Simulation summary

Task: estimate the DD-RSH-CAM result for a N substitutional on S in wurtzite cadmium(II) sulfide (remark: this charge state isn't settled).
Answer: distance between N and its nearest neighbor S in the +3 charge state 1.57 Å, magnitude of the N displacement from its lattice site for defect charge +3 2.50 Å, distance between N and its nearest neighbor S in the +2 charge state 1.65 Å, magnitude of the N displacement from its lattice site for defect charge +2 1.39 Å, distance between N and its nearest neighbor Cd in the 0 charge state 2.22 Å and magnitude of the N displacement from its lattice site for defect charge 0 0.12 Å